Calculated properties

We ran r2SCAN on Ag2SiSeTe2 in Cmc21 and found that its formation energy from the elements is -0.2 eV/atom.